Computed values

tetragonal YV2Co2 (#139) was studied in r2SCAN meta-GGA, where its formation energy equals -0.05 eV per atom.
Within r2SCAN meta-GGA, rhombohedral PtAu (#166) is found to have a formation energy of 0.02 eV per atom.
Within r2SCAN meta-GGA, tetragonal Eu2Ni4GeSi3 (#99) is found to have a formation energy of -0.67 eV per atom.
Within r²SCAN+rVV10, monoclinic Na2Ca3Br8 (#12) is found to have a formation energy of -2.13 eV per atom.
Within r2SCAN meta-GGA, monoclinic Ca3SiN3F (#15) is found to have a formation energy of -1.91 eV per atom.
Within r2SCAN meta-GGA, anatase-type TaON is found to have a formation energy of -2.11 eV per atom.
Within r²SCAN+rVV10, CuAuGa2Te4 (I-42m) is found to have a formation energy of -0.26 eV per atom.
monoclinic RbZn2P3O10 (#15) was studied in r2SCAN meta-GGA, where its formation energy equals -2.28 eV per atom.
Within r2SCAN meta-GGA, Mg3HfPd4 (I4/mmm) is found to have a formation energy of -0.71 eV per atom.
orthorhombic WMo (#65) was studied in r2SCAN meta-GGA, where its formation energy equals 0.00 eV per atom.
Within r2SCAN meta-GGA, hexagonal Co6InAs4 (#187) is found to have a formation energy of -0.01 eV per atom.
Within r2SCAN meta-GGA, monoclinic CaRuF5 (#15) is found to have a formation energy of -2.86 eV per atom.
Within r2SCAN meta-GGA, tetragonal ZnGa4Al15 (#123) is found to have a formation energy of 0.05 eV per atom.
hexagonal LaScO3 (#194) was studied in r2SCAN meta-GGA, where its formation energy equals -3.73 eV per atom.
tetragonal Ni12SnSb3 (#123) was studied in r2SCAN meta-GGA, where its formation energy equals -0.10 eV per atom.
Within r2SCAN meta-GGA, monoclinic BaPaPN4 (#11) is found to have a formation energy of -1.37 eV per atom.